Computed values

Calculations on an N atom (in C4H12N, which has no bond to the surface; bonded to 3 H and C; donating 2 H bonds to O) of reacted BuNH2 (turned into C4H12N (with H from the slab, with no bond to the surface)) on TiN(111) with a complete O monolayer at the would-be N positions and 1/3 ML of H bound to O (adsorbed at a surface density of 1.08 × 10¹⁴ per cm²) with r²SCAN+rVV10 (remark: an idealized termination; other products may be lower) yield a shortest bond length N-H of 1.02 Å, a longest bond length N-H of 1.08 Å, a bond length N-C of 1.48 Å, a shortest hydrogen-bond length from H to its acceptor (donated to O) of 1.52 Å and a height above the adsorbate-free surface's top heavy atom of 2.0 Å.
With DFT (r2SCAN), we obtain for an isolated [100] nanowire with a diameter of 0.99 nm, made of NbP [I4$_1$md, no. 109] (wire stoichiometry Nb$_8$P$_8$, 16-atom 1D unit cell, axial current, 300 K, resolved by projection on spheres around the atoms) (remark: magnetic here, unlike the bulk, perhaps spuriously) a share of the ballistic conductance (on the undercoordinated atoms) of 80.0 %.
Calculations on an O atom (neighbours Zn at 1.95 Å (which has 5 O), In at 2.14 Å (5 O), In at 2.26 Å (5 O), In at 2.28 Å (5 O)) in amorphous 4:2:3 indium-gallium-zinc oxide (defect-free, melt-quenched sample 3, broadened by 1 eV, energy scale aligned to the experimental peak of ZnO) with r²SCAN with half a core hole (remark: not checked against measurements; a learned potential made the glass) yield a peak cross-section of the O K-edge absorption (1st of 4 peaks) of 1.16 Mb, a peak cross-section of the O K-edge absorption (2nd of 4 peaks) of 1.01 Mb, a peak cross-section of the O K-edge absorption (3rd of 4 peaks) of 0.58 Mb and a peak cross-section of the O K-edge absorption (4th of 4 peaks) of 0.45 Mb.
With r²SCAN+rVV10, we obtain for atomic Br adsorbed on hydroxylated α-Al2O3(0001), with 15.3 bridging OH per nm² (adsorbate surface density 0.73 × 10¹⁸ m⁻²) a net Bader charge on the adsorbate of -0.26 e, a vacuum level shift on adsorption of 0.55 eV and a magnitude of the adsorbate's Hirshfeld spin moment of 0.65 μB.
Calculations on Cl$_2$ on clean InP(110) (not dissociated, surface concentration 0.68E14 cm-2) with RPBE-D3//r²SCAN+rVV10 (remark: the same calculation in r2SCAN+rVV10 missed its lab check; at best metastable, as a reacted form is lower in r2SCAN+rVV10) yield an adsorption energy (negative if bound) of -0.51 eV.
With transition-state theory on optB88-vdW//r²SCAN+rVV10, we obtain for the reaction C6H17N2Si* + H2O → SiMe2(NMe2)2 + OH* at a full inhibitor layer of bis(dimethylamino)dimethylsilane (bound by SiMe2(NMe2)2 → SiC6H17N2* + ½ H2; 1.9 per nm²) on clean Ru(0001) surface (surface cell area 1.57 nm², p = 10 Pa) (remark: r2SCAN+rVV10 missed its lab check on layers' densities and losses; the reference surface relaxed to a lower form) a Arrhenius activation energy of the reaction from the adsorbed state (250 °C) of 0.72 eV, a log10 of the rate constant of the reaction from the adsorbed state in s⁻¹ (250 °C) of 4.6, a log10 of the reverse rate constant in s⁻¹ (250 °C) of 5.4, a Arrhenius activation energy of desorption of the gaseous product (250 °C) of 0.83 eV, a log10 of the rate constant of desorption of the gaseous product in s⁻¹ (250 °C) of 11.9 and a log10 of the reaction probability per collision (250 °C) of -7.5.
Calculations on F_O in amorphous In-Ga-Zn-O (In:Ga:Zn = 2:2:1) (on the site of a host O formerly bound to In (2.10 Å), In (2.11 Å), In (2.16 Å) and In (2.65 Å)) with DFT (r2SCAN) (remark: a learned potential made the glass; not checked against measurements; one site in one model; includes a lasting rearrangement of the glass; in a larger cell the conduction band may take its electrons) yield a transition level below conduction band (+1/-1) of -0.50 eV.
Calculations on (cyclopentadienyl)tris(dimethylamido)hafnium adsorbed on a full inhibitor layer of 2,2,6,6-tetramethyl-3,5-heptanedione (enol) (bound by Hthd + NH2* → C11H19O2* + NH3; 1.7 per nm²), less one molecule per cell, on amorphous Si$_3$N$_4$ film surface with NH$_2$ and NH site densities of 4.3 and 4.3 nm⁻², respectively (surface cell area 1.16 nm², p = 10 Pa) with transition-state theory on rev-vdW-DF2//r²SCAN+rVV10 (remark: not checked against measurements; one patch of a glass that a learned potential made; the reference layer relaxed to a lower form; the slab has a lower form; with estimated vibrations) yield a log10 of the equilibrium fractional coverage by the intact molecule, ignoring reactions (250 °C) of -8.2.